{"compound": "wurtzite aluminum nitride", "system": "Y_Al-Nᵢ associate, charge +3, atom: Y with 6 N at 2.14 to 3.05 Å, part of the defect", "method": "PBEsol ΔSCF on r²SCAN geometries", "remark": "such values missed their lab check, which had only other elements; an unsure alignment", "Y 3d XPS chemical shift vs. Y on the Al site (q = 0) [eV]": 1.86}